Within scattering in proportion to the density of states in r²SCAN with spin-orbit coupling, ordered ZrBr0.5Cl0.5 (R3m) (temperature: 300) is found to have a thermoelectric power of the undoped compound at 300 K, with relaxation time inversely proportional to the density of states of 90 μV/K.
TlCuTe (Pnma) (temperature: 300) was studied in scattering in proportion to the density of states in r²SCAN with spin-orbit coupling, where its thermoelectric power of the undoped compound at 300 K, with relaxation time inversely proportional to the density of states equals -236 μV/K.
BaCaGe (P4/nmm) (temperature: 300) was studied in scattering in proportion to the density of states in r²SCAN with spin-orbit coupling, where its thermoelectric power of the undoped compound at 300 K, with relaxation time inversely proportional to the density of states equals -264 μV/K.
Within scattering in proportion to the density of states in r²SCAN with spin-orbit coupling, Sb2SeCl (R-3m) (temperature: 300) is found to have a thermoelectric power of the undoped compound at 300 K, with relaxation time inversely proportional to the density of states of -84 μV/K.
Li2TbGa (Fm-3m) (temperature: 300) was studied in scattering in proportion to the density of states in r²SCAN with spin-orbit coupling, where its thermoelectric power of the undoped compound at 300 K, with relaxation time inversely proportional to the density of states equals -18 μV/K.